Calculated properties

non-crystalline InGaZnO$_{4}$ formed by cooling at 270 kelvin per picosecond, O atom (bonded to 2 In and 1 Ga; 3.69 Å from the defect) at interstitial H (charge +1; as a hydroxyl; nearest metals Zn at 2.5 Å, In at 2.8 Å, In at 2.8 Å, Ga at 3.0 Å and In at 3.1 Å); DFT (r2SCAN) (remark: such values missed their lab check; a learned potential made the glass); NQCC C_Q for ¹⁷O 5.45 MHz; quadrupolar asymmetry parameter η$_{Q}$ 0.22
zinc blende aluminium phosphide (F$\bar{4}$3m), point defect Ta$_\text{Al}$; hybrid DFT (HSE06); emission bandwidth at 300 K for hole capture by a center of charge 0 0.25 eV
Ti grown pseudomorphically on Zr(0001); rev-vdW-DF2 (remark: the same calculation in r2SCAN+rVV10 missed its lab check on wetting; a layer relaxed to another structure in this method); film growth energy per atom for monolayer 3, referenced to the relaxed bulk metal 0.18 eV
Chevrel phase InMo6Se8 (R-3), r2SCAN structure; HSE06 + Boltzmann transport with a constant mean free path (remark: the same calculation in r2SCAN missed its lab check; a component's sign depends on the scattering that is assumed); weak-field ordinary Hall coefficient at 295 K with the magnetic field along the a axis 6.81 ×10⁻¹⁰ m³/C; R$_{H}$ (ordinary, B → 0, B ∥ c, T = 295 K, negative if electron-like) -3.17 ×10⁻¹⁰ m³/C; ordinary R$_{H}$ at 295 K (low-field limit, directional average, negative if electron-like) 3.48 ×10⁻¹⁰ m³/C
monoclinic zirconium oxide, V$_\text{O}$–Mg$_\text{Zr}$ complex, lowest-energy configuration for each charge state; hybrid DFT (HSE06) (remark: not checked against measurements); V$_{rel}$ (q = -1, E$_{F}$ = VBM) -1.7 Å3; ΔV$_{rel}$ (q = -1, E$_{F}$ = E$_{C}$) -1.1 Å3
amorphous InZnO_x (In/Zn = 1/1), O atom (bonded to 1 In and 3 Zn; 3.87 Å from the defect) at interstitial H (charge -1; as a hydroxyl; nearest metals In at 2.6 Å, In at 2.6 Å, Zn at 2.7 Å, In at 2.7 Å and Zn at 2.7 Å); HSE06 on r2SCAN geometries (remark: such values missed their lab check; a learned potential made the glass; the structure isn't a minimum in HSE06; it may ionize in a larger cell; metals trap two of the electrons, and in HSE06 such forms are almost never as stable as charge +1; includes a lasting rearrangement of the glass); NQCC C_Q for ¹⁷O -2.26 MHz
Si(110) surface with each topmost Si atom bonded to one H atom, etch step (*Si)(*SiH)SiF2 → the surface without it + SiF2(g) (SiF2 leaving; once the site has reacted with 1 HF), computational cell spanning 1.25 nm² in the surface plane; r2SCAN+rVV10 (remark: its k-points omit Γ, so the gap may be too wide); energy of the highest occupied state of the initial slab, referenced to vacuum -5.50 eV; E$_{LUMO}$ (slab, before reaction, vs. vacuum) -3.45 eV; highest occupied orbital energy ε$_{HOMO}$ of the slab relative to E$_{vac}$ (post-step, any volatile product removed) -5.33 eV
Br⁻ + LaCl$_{2}$⁺ ion-pair channel of gas-phase LaCl$_{2}$Br under electron impact; r2SCAN-D4//ωB97X-D3(BJ) (remark: not checked against measurements); 0 K thermochemical threshold energy 7.27 eV
amorphous InGaZnO_x (In/Ga/Zn molar ratio 5/1/3), metal with a share of the trapped electrons at interstitial H (charge -1; with two electrons trapped on metals); LAK ΔSCF on r2SCAN geometries (remark: not checked against measurements; a learned potential made the glass; most sites may ionize in a larger cell; some sites aren't minima in HSE06; most sites include a lasting rearrangement of the glass; most sites are probably less stable than at charge +1); 1-sigma scatter of the In 3d core-electron binding energy shift (ΔCEBE) across 21 sites where the atom concerned is indium 0.25 eV
HfZrO4 (Pc), vacancy of Hf next to a vacancy of O, polar orthorhombic phase, Hf and Zr in alternate (001) planes, charge -1, spin 1/2, on the O site with 2 Hf and 1 Zr at a mean 2.11 Å, about C1 symmetry, nucleus: O with 2 Hf at 2.06 to 2.13 Å, 1 O at 2.22 Å and 1 Zr at 2.23 Å, 2.22 Å from the atom with the most spin; r2SCAN on HSE06 geometries (remark: this charge is never the stable one); e²qQ/h for ¹⁷O -4.22 MHz; local spin population from Voronoi analysis 0.305 electrons
amorphous In-Ga-Zn oxide (In:Ga:Zn = 2:2:1), O atom (neighbours Ga at 1.87 Å (which has 4 O), Zn at 1.97 Å (4 O), Zn at 2.07 Å (5 O), In at 2.36 Å (6 O)), defect-free, quenched sample 7; r2SCAN ΔSCF (remark: not checked against measurements; a learned potential made the glass); E$_{B}$(O 1s) − ⟨E$_{B}$(O 1s, defect-free film)⟩ 0.26 eV
hydrogen-passivated silicon (001) surface with 2×1 periodicity, reaction SnCl4(g) + H* → SnCl3* + HCl(g) (exchange with a surface group; the two bonds swap partners) at a surface Ge atom next to Si, cell cross-section 2.36 nm² parallel to the surface; r2SCAN+rVV10 (remark: not checked against measurements); adsorption energy of the reactant before it reacts (negative values mean binding) -0.37 eV; reaction energy from separated reactants to separated products -0.49 eV; product-complex energy relative to the separated reactants (products adsorbed, not yet desorbed) -0.77 eV; E$_{des}$ (product) 0.28 eV
ZrO$_{2}$:Dy (Pca2₁, 6.25% cation-site substitution, 1.56% of O sites vacant for charge balance), fully relaxed, one Zr$_{30}$Dy$_{2}$O$_{63}$ SQS, uniform switching through the tetragonal P4_2/nmc structure; DFT (r2SCAN) (remark: the same calculation in r2SCAN+rVV10 missed its lab check; real films switch at far lower fields); intrinsic coercive field from the maximum slope of the switching path, forward 7.4 MV/cm; homogeneous-switching coercive field from the path's steepest slope, backward 5.5 MV/cm
a-Al$_{2}$O$_{3}$ with a surface OH coverage of 7.2 per nm², reaction O-H* + Ru(EtCp)2 → O-Ru(EtCp)* + EtCpH (Ru(EtCp)2 = bis(ethylcyclopentadienyl)ruthenium) at a full inhibitor layer of aniline (bound by aniline + OH* → C6H6N* + H2O; 4.5 per nm²), less one molecule per cell,, cell footprint 1.11 nm²; ωB97M-V//r2SCAN+rVV10 (remark: not checked against measurements; a surface atom is drawn up, over an unknown barrier; from a constrained structure, not a true saddle; one patch of a glass that a learned potential made; the slab has a lower form); apparent activation energy relative to the separated reactants 4.08 eV; change in transition-state energy due to the inhibitor (inhibited − uninhibited, most favorable site on each) 3.05 eV
wurtzite GaN with Y on 33.3% of the cation sites, (0001) film at -3% biaxial strain, one quasi-random Ga32Y16N48 cell, single domain; r2SCAN+rVV10; clamped-ion piezoelectric constant e33 -0.97 C m⁻²; ionic contribution to the piezoelectric coefficient e33 1.97 C m⁻²; clamped-ion C33 366 GPa
outward hydrogen transport at the (100)-oriented palladium surface, H areal density 1.6 nm⁻², initial state: most stable site 2.15–4.3 Å deep, final state: most stable subsurface site ≤ 2.15 Å deep, no tunneling; RPBE + harmonic transition-state theory on rescaled rev-vdW-DF2 geometries and vibrations; log₁₀ rate constant (s⁻¹) at 200 °C 10.2; log₁₀ rate constant (s⁻¹) at 300 °C 10.5; log₁₀ rate constant (s⁻¹) at 400 °C 10.7
splitting of surface-bound AlH(acac) into AlH* and acac* at Rh(111), acac: acetylacetonate; harmonic transition-state theory on r2SCAN+rVV10//rev-vdW-DF2 (remark: the same calculation in rev-vdW-DF2 missed its lab check on barriers; the slab's lower magnetic state isn't used); log10 of the rate constant of the forward reaction in s⁻¹ at 200 °C -5.7; log10 of the rate constant of the forward reaction in s⁻¹ at 300 °C -2.8; log10 of the rate constant of the forward reaction in s⁻¹ at 400 °C -0.7; common logarithm of the rate constant of the back reaction in s⁻¹ per site, at 300 °C and unit coverages 10.5
SrTiO$_{3}$ in the perovskite structure with 1 La and 1 Al substituting for Sr and Ti, respectively, per 8 f.u., one quasirandom arrangement, vanishing stress tensor, sp. gr. P1, pseudocubic directions labeled so that a ≤ b ≤ c; DFT (LDA) (remark: not checked against measurements; omits the quantum motion that keeps real SrTiO3 non-polar; includes local shifts around the defects); mean Ti polar displacement ⟨u$_{a}$⟩ 0.001 Å; average Ti polar off-centering along b 0.005 Å; average Ti polar off-centering along c 0.004 Å
rearranged fluorinated m-HfO$_{2}$($\bar{1}$11) with surface F, after 2.3 O/nm² are each replaced by 2 F, simulation cell with a 1.31 nm² cross-section parallel to the surface; r2SCAN+rVV10 (remark: a rebuilt layer, which a real surface needn't reach; from a provisional projection); mean F-Hf ICOHP for added fluorine bonded to 2 Hf -4.10 eV; ICOBI_avg (F–Hf) for added F with 2 F–Hf bonds 0.42
reaction W(N(CH3)2)* + O* → W(CH3NCH2)* + OH* on W(110); RPBE//rev-vdW-DF2; barrier height from the separately adsorbed reactants 1.91 eV
adsorbed Cu monomer on Ru(0001) stretched biaxially by 3%; r2SCAN+rVV10; closest Ru separation at the diffusion saddle point (lowest-barrier hop) 2.43 Å; height h at the TS of the most favorable hop, above the top atom of the clean surface 1.91 Å; q$_{Bader}$(TS), lowest-barrier hop 0.04 e; unsigned Hirshfeld spin moment of the adatom in the transition state for the easiest hop 0.00 μ_B
bare Cu(111) slab, Cl atom (in ClMoO2; bonded to Mo) of the adsorbed product of the step MoO2Cl2 → MoO2Cl* + Cl*, surface coverage 1.14 nm⁻²; r2SCAN ΔSCF on r2SCAN+rVV10 geometries (remark: its lab check passed, but had no case like this; the product may have lower forms); BE(Cl 2p3/2) relative to the Fermi edge with single-line experimental calibration 198.48 eV
C–Ta pair (neutral atoms, isolated), pair energy minus the sum of the isolated-atom energies, lowest state found; scalar-relativistic ωB97M-V (remark: not checked against measurements; lacks spin-orbit coupling, which matters here); interaction energy at a separation of 1.4 Å -1.246 eV; interaction energy at a separation of 1.5 Å -3.475 eV
amorphous InGaZnO_x (In/Ga/Zn molar ratio 2/1/1), In atom (neighbours O at 2.13, 2.16, 2.17, 2.17 and 2.26 Å; nearest metal Zn at 2.91 Å; 2.03 Å from the defect) at an O vacancy (charge +1; the missing O was bonded to 1 In and 2 Ga; nearest metals Ga at 1.8 Å, In at 2.0 Å, Ga at 2.2 Å, Zn at 3.4 Å and In at 3.6 Å); HSE06 on r2SCAN geometries (remark: not checked against measurements; a learned potential made the glass; this method's Ga and In couplings were 30 to 70% too small in two measured radicals; the isotropic part lacks core polarization; this form is never the stable one in HSE06); A$_{iso}$(¹¹⁵In) 845 MHz; principal ¹¹⁵In hyperfine coupling constant of least magnitude 803 MHz; ¹¹⁵In hyperfine coupling tensor principal component (intermediate in magnitude) 810 MHz; principal value of A(¹¹⁵In) with the largest magnitude 921 MHz